CrB$_{3}$ (space group R$\bar{3}$m)
functional: hybrid DFT (HSE06)
mean atomic volume: 7.7 Å³/atom

SbScO$_{3}$ (space group R3m)
functional: vdW-DF-cx
mean atomic volume: 14.5 Å³/atom

ordered Ba$_{0.25}$Ca$_{0.75}$Se (space group P4/mmm), at a pressure of 8 GPa
functional: DFT (r2SCAN)
mean atomic volume: 25.6 Å³/atom

Pt$_{3}$Ir$_{6}$Zr$_{2}$Hf (space group C2/m)
functional: SevenNet-0 (machine-learned potential)
mean atomic volume: 16.0 Å³/atom

Mg$_{5}$HgS$_{3}$Se$_{3}$ (space group P3m1)
functional: hybrid DFT (HSE06)
mean atomic volume: 25.0 Å³/atom

Ru$_{2}$SrO$_{6}$ (space group P$\bar{3}$1m)
functional: PBEsol0
mean atomic volume: 13.2 Å³/atom

ordered YAl$_{0.5}$In$_{0.5}$O$_{3}$ (space group Cm)
functional: DFT-PBEsol
mean atomic volume: 12.7 Å³/atom

BiMgAg (space group F$\bar{4}$3m), at a pressure of 3 GPa
functional: HSE03
mean atomic volume: 23.8 Å³/atom

SnHf$_{2}$S$_{6}$ (space group C2/m)
functional: r2SCAN+rVV10
mean atomic volume: 22.8 Å³/atom

Al$_{3}$P$_{2}$Bi (space group P$\bar{4}$m2)
functional: r2SCAN+D4
mean atomic volume: 23.7 Å³/atom

Nb$_{4}$B$_{2}$SnTe (space group P$\bar{6}$m2), +2.4% uniaxial strain parallel to [11$\bar{2}$0]
functional: DFT-PBEsol
mean atomic volume: 16.4 Å³/atom

Ni$_{3}$Zn$_{2}$Si (space group R$\bar{3}$m)
functional: PET-OMat-S (machine-learned potential)
mean atomic volume: 12.4 Å³/atom

BeCd$_{2}$MgSe$_{4}$ (space group Pm)
functional: PET-MAD-S 1.6 (machine-learned potential)
mean atomic volume: 25.0 Å³/atom

ordered W$_{0.5}$Mo$_{0.5}$Co (space group Cmmm)
functional: LAK
mean atomic volume: 13.3 Å³/atom

AlB$_{3}$P$_{2}$As$_{2}$ (space group P3m1)
functional: GFN1-xTB (tight binding)
mean atomic volume: 14.5 Å³/atom

CsNa4H5 (space group C2/m)
functional: PET-MAD-S 1.6 (machine-learned potential)
mean atomic volume: 18.0 Å³/atom